First-principles data

Co1 K1 O2 (Cmme), -1% (110) biaxial strain | PET-OMat-S (machine-learned potential) | elastic strain energy 1.344 meV atom⁻¹ | half-trace of the in-plane stress tensor (compression negative) -1.487 GPa
TlBiSe2 (R-3m), +2% biaxial strain in the (0001) plane | r2SCAN+rVV10 | elastic strain energy 4.745 meV atom⁻¹ | half-trace of the in-plane stress tensor (compression negative) 1.271 GPa
alpha-Bi₂SeO₅, under biaxial strain of +1.6% in the (001) plane, other dimensions fixed | PBE+D3(BJ) | elastic strain energy 2.284 meV atom⁻¹ | half-trace of the in-plane stress tensor (compression negative) 1.334 GPa
Al1 Ga1 N1 P1 (Pmm2), under biaxial strain of +1% in the (001) plane, other dimensions fixed | PBE | elastic strain energy 2.371 meV atom⁻¹ | half-trace of the in-plane stress tensor (compression negative) 2.494 GPa
Al4 As5 Ga3 P2 (Cm), -1% (010) biaxial strain | GFN1-xTB (tight binding) | elastic strain energy 1.736 meV atom⁻¹ | half-trace of the in-plane stress tensor (compression negative) -1.254 GPa
CuPt-ordered Ga₀.₅Al₀.₅As (R3m), uniaxial strain ε = -1.5% along [0001] | LDA | elastic strain energy 2.103 meV atom⁻¹ | longitudinal stress in uniaxial tension (+) or compression (−) -1.985 GPa
Al2PAs (R3m), -2.4% biaxial strain in the (0001) plane | PET-MAD-S 1.6 (machine-learned potential) | elastic strain energy 13.84 meV atom⁻¹ | half-trace of the in-plane stress tensor (compression negative) -4.383 GPa
Si3Ge5 (Pmm2), +0.75% biaxial strain in the (100) plane | PET-OMat-S (machine-learned potential) | elastic strain energy 1.140 meV atom⁻¹ | half-trace of the in-plane stress tensor (compression negative) 1.125 GPa
MgCo6P4 (P-6m2), +2% uniaxial strain along [0001], other dimensions held | PET-OMAD-S (machine-learned potential) | elastic strain energy 4.220 meV atom⁻¹ | longitudinal stress in uniaxial tension (+) or compression (−) 6.003 GPa
Al2 In1 N4 Sc1 (I4̄), under biaxial strain of +2% in the (001) plane, other dimensions fixed | MACE-MPA-0 (machine-learned potential) | elastic strain energy 9.914 meV atom⁻¹ | half-trace of the in-plane stress tensor (compression negative) 5.919 GPa
S1 Te1 Ti1, free-standing 2D crystal, uniaxial ε = +2% along the shortest lattice translation | r²SCAN | elastic strain energy 2.769 meV atom⁻¹ | uniaxial stress as force per unit width (positive for tension) 1.196 N/m
tetragonal barium titanate, +2% (001) biaxial strain | PBEsol | elastic strain energy 9.032 meV atom⁻¹ | half-trace of the in-plane stress tensor (compression negative) 5.770 GPa
MnTe (Cmc21), +1.5% uniaxial strain along [010] | PET-OMat-S (machine-learned potential) (remark: doubtful) | elastic strain energy 0.717 meV atom⁻¹ | longitudinal stress in uniaxial tension (+) or compression (−) 0.439 GPa
ordered GaP₀.₅As₀.₅ (Cm), uniaxial strain ε = +3% along [100] | PBEsol+D3 | elastic strain energy 6.944 meV atom⁻¹ | longitudinal stress in uniaxial tension (+) or compression (−) 3.498 GPa
10H-zinc sulfide, uniaxial strain ε = -2.4% along [0001] | SevenNet-0 (machine-learned potential) | elastic strain energy 3.785 meV atom⁻¹ | longitudinal stress in uniaxial tension (+) or compression (−) -2.451 GPa
HfSiTe, sheet, +0.5% biaxial strain in its plane | optB88-vdW | elastic strain energy 0.637 meV atom⁻¹ | mean in-plane stress (σxx + σyy)/2 (negative in compression) 0.974 N/m
KNaPbN2 (P-4m2), +1.5% uniaxial strain along [110], other dimensions held | CHGNet 0.3.0 (machine-learned potential) | elastic strain energy 1.767 meV atom⁻¹ | longitudinal stress in uniaxial tension (+) or compression (−) 1.663 GPa
SiGeC14 (Imm2), +1.5% biaxial strain in the (100) plane | CHGNet 0.3.0 (machine-learned potential) | elastic strain energy 7.011 meV atom⁻¹ | half-trace of the in-plane stress tensor (compression negative) 10.38 GPa
Al1 As1 In3 Sb3 (Pmmm), ε = +1.6% along [100], all other strain components zero | SevenNet-0 (machine-learned potential) | elastic strain energy 1.638 meV atom⁻¹ | longitudinal stress in uniaxial tension (+) or compression (−) 1.211 GPa
Fe2 Mn1 Ni1 (P4/mmm), ε = +2% along [001], all other strain components zero | MEAM (force field) | elastic strain energy 2.783 meV atom⁻¹ | longitudinal stress in uniaxial tension (+) or compression (−) 3.727 GPa
Hg-1223 (HgBa₂Ca₂Cu₃O₈), under biaxial strain of +1.5% in the (100) plane, other dimensions fixed | CHGNet 0.3.0 (machine-learned potential) | elastic strain energy 2.933 meV atom⁻¹ | half-trace of the in-plane stress tensor (compression negative) 1.860 GPa
N5 Sc3 Y2 (R3̄m), +0.5% (0001) biaxial strain | PET-OMat-S+D3(BJ) (machine-learned potential) | elastic strain energy 0.780 meV atom⁻¹ | half-trace of the in-plane stress tensor (compression negative) 2.014 GPa
ordered Si₀.₅Ge₀.₅ (Pmna), -3% (001) biaxial strain | LDA | elastic strain energy 19.60 meV atom⁻¹ | half-trace of the in-plane stress tensor (compression negative) -5.066 GPa
ordered Sn₀.₂Si₀.₈ (R3m), +1.2% (0001) biaxial strain | GFN1-xTB (tight binding) | elastic strain energy 2.995 meV atom⁻¹ | half-trace of the in-plane stress tensor (compression negative) 1.679 GPa
Co1 Mg1 O2 (Pmn2₁), +2% (010) biaxial strain | rigid-ion Morse (force field) | elastic strain energy 3.592 meV atom⁻¹ | half-trace of the in-plane stress tensor (compression negative) 2.438 GPa
tausonite (strontium titanate), +0.5% (001) biaxial strain | PET-OMAD-S (machine-learned potential) | elastic strain energy 0.665 meV atom⁻¹ | half-trace of the in-plane stress tensor (compression negative) 1.790 GPa
Ge1 Sb1 Sc1 Te4 (Cmme), +1.6% (001) biaxial strain | PBE | elastic strain energy 3.011 meV atom⁻¹ | half-trace of the in-plane stress tensor (compression negative) 1.060 GPa
As1 In2 N1 (R3m), under biaxial strain of +1.6% in the (0001) plane, other dimensions fixed | MACE-MPA-0 (machine-learned potential) | elastic strain energy 5.227 meV atom⁻¹ | half-trace of the in-plane stress tensor (compression negative) 2.271 GPa
Cd2 Cl6 Zn1 (P3̄m1), uniaxial strain ε = +3% along [112̄0] | r2SCAN+D3(BJ) | elastic strain energy 2.258 meV atom⁻¹ | longitudinal stress in uniaxial tension (+) or compression (−) 1.111 GPa
Cu2 S1 Se3 Sn1 Zn1 (Cm), +2% (001) biaxial strain | PET-OMat-S (machine-learned potential) | elastic strain energy 3.867 meV atom⁻¹ | half-trace of the in-plane stress tensor (compression negative) 1.308 GPa
zirconium germanate (ZrGeO₄) (I4̄m2), under biaxial strain of +4.5% in the (110) plane, other dimensions fixed | r²SCAN | elastic strain energy 59.04 meV atom⁻¹ | half-trace of the in-plane stress tensor (compression negative) 15.49 GPa
ordered Cd₀.₇₅Hg₀.₂₅Te (Cm), -0.5% (010) biaxial strain | PBEsol | elastic strain energy 0.400 meV atom⁻¹ | half-trace of the in-plane stress tensor (compression negative) -0.304 GPa